Calculated properties

Mo3 Re1 S4 Se4 (P3m1, trigonal), +2% biaxial (0001) strain at constant perpendicular cell length; PBE+D3(BJ) (remark: doubtful); density of states within about 0.4 eV of the Fermi level: 0.298 states/eV per atom
Co1 Mn1 P1 (Pnma, orthorhombic); GGA-PBEsol; density of states within about 0.4 eV of the Fermi level: 0.541 states/eV per atom; spin polarisation near the Fermi level: -15.53 %; largest spin moment on one atom: 2.578 μB
N3 Nb1 Ti2 (C2/m, monoclinic), ordered, space group C2/m, 44% unlike pairs; DFT-LDA; density of states within about 0.4 eV of the Fermi level: 0.415 states/eV per atom; energy relative to the C2/m order with 50% unlike pairs: -4.967 meV/atom
Sn2 V1 (Fddd, orthorhombic), uniaxial [010] strain of -0.8%; GGA-PBEsol; density of states within about 0.4 eV of the Fermi level: 0.684 states/eV per atom; energy relative to the unstrained cell: 0.591 meV/atom; uniaxial stress, positive in tension: -1.263 GPa
Hf1 O8 Ti1 V2 (C222, orthorhombic); r²SCAN (remark: doubtful); density of states within about 0.4 eV of the Fermi level: 0.406 states/eV per atom; spin polarisation near the Fermi level: 99.46 %
ordered WGe0.5Si1.5 (Cmmm, orthorhombic), uniaxial [100] strain of -3%; r²SCAN; density of states within about 0.4 eV of the Fermi level: 0.140 states/eV per atom; energy relative to the unstrained cell: 15.34 meV/atom; uniaxial stress, positive in tension: -12.19 GPa
TiMn2 Laves phase; rSCAN; density of states within about 0.4 eV of the Fermi level: 1.220 states/eV per atom
Sn1 Te8 Ti1 Zr2 (P2/m, monoclinic); GGA-PBE; density of states within about 0.4 eV of the Fermi level: 0.429 states/eV per atom
Ag7 Au1 In4 (P-6m2, hexagonal), at p = 8 GPa; GGA-PBEsol; density of states within about 0.4 eV of the Fermi level: 0.219 states/eV per atom
SnPb6Ge7 (C2); GGA-PBEsol; density of states within about 0.4 eV of the Fermi level: 0.164 states/eV per atom
Mo1 O9 Te2 (P4/mmm, tetragonal), lattice fixed to that of W2MoO9; GGA-PBEsol; density of states within about 0.4 eV of the Fermi level: 0.176 states/eV per atom
Mo (I4/mmm); GGA-PBE; density of states within about 0.4 eV of the Fermi level: 0.948 states/eV per atom
Fe1 Mn2 Te3 (R-3c, rhombohedral), ε_biax = +3% in the (0001) plane; GGA-PBEsol (remark: doubtful); density of states within about 0.4 eV of the Fermi level: 1.023 states/eV per atom; spin polarisation near the Fermi level: -37.15 %; energy relative to the unstrained cell: 10.66 meV/atom
Hf1 Ta2 W2 Zr1 (Pmma, orthorhombic); DFT-LDA (remark: doubtful); density of states within about 0.4 eV of the Fermi level: 0.870 states/eV per atom
Co6 Ge6 Zr1 (P6/mmm, hexagonal), [0001]–[1-100] shear strain: +2.25%; GGA-PBE; density of states within about 0.4 eV of the Fermi level: 0.770 states/eV per atom; energy relative to the unstrained cell: 1.837 meV/atom; shear stress: 1.957 GPa
Mo2 Nb1 Se8 W1 (Pmm2, orthorhombic), +3% biaxial (010) strain at constant perpendicular cell length; r²SCAN (remark: doubtful); density of states within about 0.4 eV of the Fermi level: 0.255 states/eV per atom
O8 Ti1 V3 (Cm, monoclinic), ε_biax = -3.6% in the (001) plane; r²SCAN; density of states within about 0.4 eV of the Fermi level: 0.249 states/eV per atom; spin polarisation near the Fermi level: 99.73 %; largest spin moment on one atom: 1.235 μB; energy relative to the unstrained cell: 32.47 meV/atom; mean in-plane stress, positive in tension: -11.73 GPa
Co1 Ni3 Si8 (Cmmm, orthorhombic), uniaxial [010] strain of +1.5%; GGA-PBE; density of states within about 0.4 eV of the Fermi level: 0.199 states/eV per atom
Ti3TaNb4Ru8 (P4mm); SCAN; density of states within about 0.4 eV of the Fermi level: 0.701 states/eV per atom
Sn6S (P-31c), +0.5% biaxial strain in the (0001) plane; vdW-DF; density of states within about 0.4 eV of the Fermi level: 0.505 states/eV per atom
TaSi5Ge6 (P-4m2), at 6 GPa; GGA-PBE; density of states within about 0.4 eV of the Fermi level: 0.316 states/eV per atom
Cd1 Co1 O2 (P-4m2, tetragonal), uniaxial [110] strain of +1%; GGA-PBEsol (remark: doubtful); density of states within about 0.4 eV of the Fermi level: 0.502 states/eV per atom
Li8 O6 V1 (R-3, rhombohedral), ε_biax = +2% in the (0001) plane; GGA-PBE (remark: doubtful); density of states within about 0.4 eV of the Fermi level: 0.234 states/eV per atom; spin polarisation near the Fermi level: 99.31 %
Ta4NbCr3C4 (Pm), on the lattice of Ta4NbMo3C4; r²SCAN+rVV10; density of states within about 0.4 eV of the Fermi level: 0.582 states/eV per atom